Calculated properties

At the r2SCAN meta-GGA level, ordered KGeAs<sub>0.5</sub>Sb<sub>0.25</sub>P<sub>0.25</sub> (#8) shows a mean distance from the Ge site to its 3 nearest neighbours of 2.571 Å.
At the r2SCAN meta-GGA level, ordered Ba<sub>0.5</sub>Sr<sub>0.5</sub>Ge<sub>2</sub> (#10) shows a mean distance from the Ge site to its 3 nearest neighbours of 2.599 Å.